DFT results

Compound & System & Functional & Remark & Shortest bond from adsorbate H to surface Ti [Å] & Shortest bond from adsorbate H to surface Al [Å] \\
\hline
atomic H adsorbed on Al-terminated γ-TiAl(110) precovered with 7.3 Br per nm² & 1.37 nm² surface supercell & rev-vdW-DF2 & the surface itself rearranges; an adsorbed state may be short-lived; the layer has a lower arrangement that the search missed; may include a further rebuilding of the surface & 1.87 & 1.88 \\